Calculated properties

Crystal & Space group & Theory & Result \\
\hline
monoclinic nickel platinum silicide (Ni3PtSi4) & Pm & r²SCAN & average Ni Bader charge -0.41 e; average Pt Bader charge -1.51 e; average Si Bader charge 0.69 e \\
trigonal potassium sodium neptunium bromide (KNaNpBr6) & P-31c & r2SCAN+U & average K Bader charge 0.87 e; average Na Bader charge 0.88 e; average Np Bader charge 2.20 e; average Br Bader charge -0.66 e \\
orthorhombic lanthanum rhodium silver germanide (La3Rh2Ag2Ge4) & Immm & r²SCAN & average La Bader charge 1.55 e; average Rh Bader charge -0.68 e; average Ag Bader charge -0.68 e; average Ge Bader charge -0.48 e \\
cubic sodium strontium aluminum hydride (NaSrAlH6) & F-43m & r²SCAN & average Na Bader charge 0.88 e; average Sr Bader charge 1.51 e; average Al Bader charge 2.35 e; average H Bader charge -0.79 e \\